Simulation summary

Calculations on monoclinic In₃Al₃SbAs₅ [Cm] with r²SCAN yield a harmonic mean of the directional hole effective masses of 0.193 m_e, a highest Γ-point phonon frequency of the simulation cell of 360.3 cm-1 and an energy of mixing ΔE_mix (reference states: In₆SbAs₅ and Al₆SbAs₅, both in space group Cm) of -3.260 meV/atom.
With PBEsol, we obtain for orthorhombic Zn₃MgCsP₃ [Pmm2] (remark: without LO-TO splitting) a top zone-centre optical mode of 380 cm-1.
Calculations on tetragonal AgRuSc₂C [P4/mmm] with r²SCAN yield a computed band gap of 0.00 eV.
With r²SCAN, we obtain for orthorhombic Al₆Ru₃Ti₂Hf [Imm2] a computed band gap of 0.48 eV.
With HLE17, we obtain for tetragonal LaSb₂O₄Br [P4/mmm] a harmonic mean of the directional hole effective masses of 0.973 m_e.
With PBEsol, we obtain for La7YSe12 [C2] (remark: doubtful) a harmonic mean of the directional hole effective masses of 0.809 m_e.
With r2SCAN+SOC, we obtain for BaSrPdZn [R3m] (on the lattice of BaSrPdAl) a near-Fermi-level density of states (DOS, window half-width ≈ 0.2 eV) of 0.661 states/eV per atom.
With r²SCAN, we obtain for ZrVNb2 [Imm2] a volume of 18.5 Å^3/atom.
With HSE06, we obtain for orthorhombic Ga₃SeP₂ [Immm] a ΔE_f of -0.19 eV/atom.
With vdW-DF-cx, we obtain for tetragonal ZnRh₂Mo [P4/mmm] a volume of 13.9 Å^3/atom.
With r²SCAN, we obtain for monoclinic Al₂MgBa₂As₄ [C2/m] a mass per unit volume of 4.681 g/cm^3, an average distance from each atom to its closest neighbor of 2.679 Å, a lattice parameter a of 15.88 Å, a cell length b of 4.057 Å, a lattice parameter c of 7.589 Å and a β angle of the conventional unit cell of 108.8 deg.
Calculations on monoclinic Bi₂Au₂K₃Cs [Pm] with r²SCAN yield a m_e* of 0.29 m_e.